rev-vdW-DF2 predicts that the band of the Si-H stretch of SiH2 bonded to two Si (the higher in wavenumber of 2 such; one mode per cell) at the reacting site before the step H* + H* → H2(g) (with one atom from each of two neighbouring top atoms that aren't dimerised (SiH-H and GeH-H); each site atom also has an outer H) on H-covered Si(001)-2×1 (2.4 nm² cell) (remark: not checked against measurements) has an infrared intensity (per cell, field normal to the surface) of 8.5 km/mol.

DFT (PBEsol) gives the band of the O-H stretch of weakly hydrogen-bonded OH bonded to Si (the higher in wavenumber of 2 such; 2 modes per cell) at the reacting site before the step O-HfCl3* + N2H4 → O-HfCl2(NHNH2)* + HCl (earlier: HfCl4 binds at O-H and loses Cl as HCl) on (101)-oriented alpha-cristobalite SiO$_{2}$ with 4.9 Q3 Si-OH surface sites per nm² (1.6 nm² cell) (remark: not checked against measurements) an infrared intensity (per cell, field normal to the surface) of 140 km/mol.